Formula, System, Method, Remark, Result
Q³ α-cristobalite SiO2(101) surface (4.9 SiOH nm⁻²), "band of the antisymmetric deformation of CH3 bonded to C (2 modes per cell) at the reacting site after the step O-MoCl4* + AlEt3 → O-MoEtCl3* + AlEt2Cl (earlier: MoCl5 binds at O-H and loses Cl as HCl), cell area 1.6 nm²", r2SCAN+rVV10, such values missed their lab check in r2SCAN+rVV10; the product may have lower forms, harmonic wavenumber of the band's lowest mode 1468 cm-1; harmonic wavenumber of the band's highest mode 1480 cm-1
β-Si3N4(0001) with 6.0 NH2/nm² and 6.0 NH/nm², "band of the scissor of NH2 bonded to Hf (mixed with the scissor of NH2 bonded to Hf and Si; 2 modes per cell) at the reacting site after the step N-H* + N-Hf(NH2)3* → (N)2Hf(NH2)2* + NH3 (earlier: HfCl4 binds at N-H and loses Cl as HCl, then NH3 replaces the grafted group's Cl with NH2, releasing HCl (three times)), cell area 1.5 nm²", r2SCAN+rVV10, such values missed their lab check in r2SCAN+rVV10; the product may have lower forms, harmonic wavenumber of the band's lowest mode 1535 cm-1; harmonic wavenumber of the band's highest mode 1541 cm-1
"clean, 2×1-reconstructed (001) face of germanium", "band of the bend of GeH bonded to three Ge (2 modes per cell) at the reacting site after the step PH3(g) → PH2* + H* (at the two atoms of one dimer (bare Ge and bare Ge)), cell area 2.6 nm²", r2SCAN+rVV10, the product may have lower forms, harmonic wavenumber of the band's lowest mode 544 cm-1; harmonic wavenumber of the band's highest mode 571 cm-1
Si(001)-2×1 with adsorbed H on all spectator sites, "band of the rock of GeH3 bonded to Si (mixed with the motion of the slab's own bonds; 2 modes per cell) at the reacting site after the step Ge2H6(g) → GeH3* + GeH3* (at the two atoms of one dimer (bare Si and bare Sn)), cell area 2.4 nm²", r2SCAN+rVV10, the product may have lower forms, harmonic wavenumber of the band's lowest mode 468 cm-1; harmonic wavenumber of the band's highest mode 474 cm-1
"Ru(0001), with a quarter layer of O in hcp hollows (2×2)", "band of the antisymmetric deformation of CH3 bonded to Pt (4 modes per cell) at the reacting site after the step Pt(MeCp)Me3 → Pt(MeCp)Me2* + Me*, 1.0 nm² cell", r2SCAN+rVV10, such values missed their lab check in r2SCAN+rVV10; the product may have lower forms, harmonic wavenumber of the band's lowest mode 1431 cm-1; harmonic wavenumber of the band's highest mode 1457 cm-1
"(110) face of zinc-blende ZnS covered with one H2S per outermost zinc atom, with one in three molecules dissociated into SH and H", "band of the rock of CH3 bonded to Si (mixed with the antisymmetric Si-C stretch of CH3 bonded to Si; the 3rd highest in wavenumber of 3 such; 2 modes per cell) at the reacting site after the step S-H* + SiMe3(NMe2) → S-SiMe3* + HNMe2, cell area 1.2 nm²", r2SCAN+rVV10, the product may have lower forms, harmonic wavenumber of the band's lowest mode 680 cm-1; harmonic wavenumber of the band's highest mode 692 cm-1
bare m-HfO2(-111), "band of the antisymmetric Si-C stretch of CH3 bonded to Si (mixed with the rock of CH3 bonded to Si; 2 modes per cell) at the reacting site after the step SiMe3(NMe2) → SiMe3* + NMe2*, cell area 1.3 nm²", r2SCAN+rVV10, such values missed their lab check in r2SCAN+rVV10; the product may have lower forms, harmonic wavenumber of the band's lowest mode 680 cm-1; harmonic wavenumber of the band's highest mode 689 cm-1
clean Au(111), "band of the symmetric C-H stretch of CH3 bonded to Si (3 modes per cell) at the reacting site after the step SiMe3(NMe2) → SiMe3* + NMe2*, cell area 1.2 nm²", r2SCAN+rVV10, such values missed their lab check in r2SCAN+rVV10; the real surface's full reconstruction is left out; the product may have lower forms, harmonic wavenumber of the band's lowest mode 2987 cm-1; harmonic wavenumber of the band's highest mode 2996 cm-1
"Ir(111), with a quarter layer of O in fcc hollows (2×2)", "band of the bend of CH bonded to two C and Ru (mixed with the twist of CH2 bonded to two C; C-C stretch of CH bonded to two C and Ru; the 3rd highest in wavenumber of 6 such; 5 modes per cell) at the reacting site after the step Ru(EtCp)2 → C14H17Ru* + H* (Ru(EtCp)2 dissociates at a C-H bond of an ethyl's CH3), 1.0 nm² cell", r2SCAN+rVV10, such values missed their lab check in r2SCAN+rVV10; the product may have lower forms, harmonic wavenumber of the band's lowest mode 1207 cm-1; harmonic wavenumber of the band's highest mode 1271 cm-1
"GaAs(110), with one OH on each top Ga and one H on each top As", "band of the umbrella of CH3 bonded to Si (3 modes per cell) at the reacting site after the step O-H* + SiMe3(NMe2) → O-SiMe3* + HNMe2, 1.4 nm² cell", r2SCAN+rVV10, the product may have lower forms, harmonic wavenumber of the band's lowest mode 1248 cm-1; harmonic wavenumber of the band's highest mode 1265 cm-1; harmonic wavenumber (as seen by a field normal to the surface) 1262 cm-1; harmonic wavenumber (as seen by a field parallel to the surface) 1254 cm-1
OH-terminated α-Al2O3(1-102) with 4.1 terminal OH nm⁻² and 4.1 bridging OH nm⁻², "band of the bend of OH bonded to three Al (the lower in wavenumber of 2 such; 3 modes per cell) at the reacting site before the step O-H* + SiMe3(NMe2) → O-SiMe3* + HNMe2, cell area 1.2 nm²", r2SCAN+rVV10, such values missed their lab check in r2SCAN+rVV10, harmonic wavenumber of the band's lowest mode 1106 cm-1; harmonic wavenumber of the band's highest mode 1110 cm-1
"fluorinated rutile TiO2(110), with 5.2 terminal F and 5.2 bridging F per nm²", "band of the symmetric Ti-F stretch of F bonded to two Ti (mixed with the motion of the slab's own bonds; 6 modes per cell), cell area 1.1 nm²", r2SCAN+rVV10, "such values missed their lab check in r2SCAN+rVV10; one of several forms of this termination; less sure, as it couples to atoms that were held", harmonic wavenumber of the band's lowest mode 513 cm-1; harmonic wavenumber of the band's highest mode 553 cm-1
"NH2/H-terminated AlN(10-10) (one NH2 on each surface Al, one H on each surface N)", "band of the Al-N stretch of NH2 bonded to Al (mixed with the rock of NH2 bonded to Al; motion of the slab's own bonds; 4 modes per cell) at the reacting site before the step N-H* + Hf(NEtMe)4 → N-Hf(NEtMe)3* + HNEtMe, cell area 0.9 nm²", r2SCAN+rVV10, -, harmonic wavenumber of the band's lowest mode 711 cm-1; harmonic wavenumber of the band's highest mode 749 cm-1; harmonic wavenumber (as seen by a field normal to the surface) 741 cm-1; harmonic wavenumber (as seen by a field parallel to the surface) 724 cm-1
clean Al(111), "band of the antisymmetric deformation of CH3 bonded to N (4 modes per cell) at the reacting site after the step SiMe3* → SiMe2* + Me* (earlier: SiMe3(NMe2) dissociates at its bond to NMe2), cell area 1.1 nm²", r2SCAN+rVV10, such values missed their lab check in r2SCAN+rVV10; the product may have lower forms, harmonic wavenumber of the band's lowest mode 1453 cm-1; harmonic wavenumber of the band's highest mode 1487 cm-1
amorphous InGaZnO4 with 6.9 OH per nm², "band of the rock of CH3 bonded to Al (2 modes per cell) at the reacting site before the step O-AlMe(OiPr)* + H2O → O-Al(OH)(OiPr)* + CH4 (earlier: AlMe2(OiPr) monomer binds at O-H and loses Me as CH4), 1.2 nm² cell", r2SCAN+rVV10, "such values missed their lab check in r2SCAN+rVV10; one small patch, and a learned potential made the glass", harmonic wavenumber of the band's lowest mode 668 cm-1; harmonic wavenumber of the band's highest mode 675 cm-1